Computed values

[r²SCAN] Cu at the Σ11 (332)[1-10] symmetric tilt grain boundary in bcc Mo, substituting on the most compressed Mo site, one solute atom per 0.93 nm² (remark: this method missed its lab check): energy of the segregated solute minus that of the solute on a substitutional site in bulk Mo = -0.13 eV
[GGA-PBEsol] Al segregant at the N-terminated Mo(110)/TiN(111) coincidence interface, one solute per 0.98 nm² of interface, lattice-matched at 14:13 surface cells with a 0.8° twist, mismatch strain of 0.2% and -2.7% taken up by TiN (remark: not checked against measurements; an idealized interface, with no sites tried inside the TiN): energy change on moving the solute from a substitutional site in bulk Mo to the most stable segregation site = -0.09 eV
[r²SCAN] Mg segregant at the O-terminated Mo(110)/SiO₂(0001) coincidence interface (SiO₂ as α-quartz), solute occupying an Mo site 0.6 Å from the interface plane, one per 1.19 nm², surface cells matched 17:6, rotated by 4.7°, SiO₂ strained -0.9% and -4.3% (remark: not checked against measurements; an idealized interface, with no sites tried inside the SiO2; the partner has distorted): energy of the segregated solute minus that of the solute on a substitutional site in bulk Mo = -1.86 eV